DFT results

compound, case, theory, remark, "log10 of the net rate per site in s⁻¹, ignoring competing reactions (250 °C)", "log10 of the net rate per site in s⁻¹, ignoring competing reactions (400 °C)", "log10 of the net rate per site in s⁻¹, ignoring competing reactions (550 °C)"
amorphous SiO2 surface with an OH density of 4.1 nm⁻², "reaction O-H* + MoO2Br2 → O-MoO2Br* + HBr at a full inhibitor layer of (dimethylamino)trimethylsilane (bound by SiMe3(NMe2) + H* → SiC3H9* + C2H7N; 2.8 per nm²), less one molecule per cell,, surface cell area 1.45 nm², p = 10 Pa", transition-state theory on rev-vdW-DF2//r²SCAN+rVV10, not checked against measurements; one patch of a glass that a learned potential made; the slab has a lower form; with estimated vibrations, -3.9, -3.1, -2.6